{"formula": "CrP2 on AlGaN2(0001)", "xc": "r²SCAN with HSE06 band edges", "remark": "this method failed its lab check", "Schottky barrier height for electrons [eV]": 1.55, "Schottky barrier height for holes [eV]": 2.64}
{"formula": "AlAs(110) (F-43m) deposited on CdSnP2(110) (I-42d), fit 4", "xc": "r²SCAN+rVV10", "work of separation per unit interface area [J m⁻²]": 1.03, "shortest interatomic distance across the interface [Å]": 2.34, "dipole at the interface [eV]": -0.02}
{"formula": "Se substituting for Ge or Si at the Ti5Si3(0001)/Si0.5Ge0.5(111) interface", "case": "sheet concentration of 1.88×10¹⁴ atoms/cm²", "xc": "HSE06 hybrid DFT", "remark": "another sort of site lies lower; a lone dopant may differ; an idealized interface; the same calculation in r2SCAN failed its lab check", "n-type SBH [eV]": 0.58, "SBH for holes [eV]": 0.34}
{"formula": "RuAl(110) on WSi2(101) (molybdenum disilicide structure)", "xc": "r²SCAN+rVV10", "equilibrium interface separation d_eq [Å]": 1.88}